First-principles data

Si2GeSn in Pmm2, +4.5% biaxial strain in the (001) plane, other dimensions held
functional: B3PW91
remark: doubtful
computed Eg^dir: 1.033 eV

SrBi2O6 in P-31m
functional: DD-r2SCANH
computed Eg^dir: 3.617 eV
median ħω of optical transitions: 9.573 eV

MgAl2GeO6 in R3, on the lattice of MgAl2SnO6
functional: r2SCANh
computed Eg^dir: 5.552 eV

Sr3Mg2Ag2Bi4 in P-3m1
functional: TASK
computed Eg^dir: 0.213 eV